First-principles data

* C4H20Cl6Ir2O6 (space group P-1), -0.8% biaxial strain in the (001) plane: SevenNet-0+D3(BJ) (machine-learned potential) volume per atom 11 Å3/atom
* cubic Cs₂KVBr₆ (space group Fm-3m), FM state: r²SCAN volume per atom 36 Å3/atom
* A15 V₃Ga (space group Pm-3n), FM state: GGA-PBEsol volume per atom 13 Å3/atom
* triclinic C₈H₆I₄ (space group P-1), at 3 GPa: rVV10 volume per atom 14 Å3/atom
* monoclinic Hf₄FeCuP₂ (space group Pm): r²SCAN volume per atom 16 Å3/atom
* monoclinic Ag₂HgSiSeTe₃ (space group Cm), Cm site ordering, fraction of unlike pairs = 50%: GGA-PBEsol volume per atom 29 Å3/atom
* chalcopyrite CuGaTe₂ (space group I-42d): MS0 volume per atom 27 Å3/atom
* hexagonal Y₃Ir₂AgIn₃ (space group P-62m), at 2 GPa: PET-OMat-S (machine-learned potential) volume per atom 22 Å3/atom